Ce3AlVS7 in P63, (10-10) surface, ending in S over S and Ce, from the bulk band edges by r2SCAN => electron affinity (EA) 3.77 eV
LaAu$_3$F$_{12}$(10$\bar{1}$4) in R$\bar{3}$c, terminated by F (out of AuF$_2$), with F, AuF (out of AuF$_2$) and F beneath, from the bulk band edges by HSE06 => electron affinity (EA) 5.17 eV